{"compound": "YMnCrO5", "space_group": "P21/c", "method": "r²SCAN+U", "principal component of the electric field gradient at the chromium site [×10²¹ V/m²]": -5.60, "electric field gradient asymmetry η at the chromium nucleus": 0.82, "magnitude of the Cr quadrupole coupling constant [MHz]": 20.3, "frequency of the uppermost Cr NQR line [MHz]": 11.2}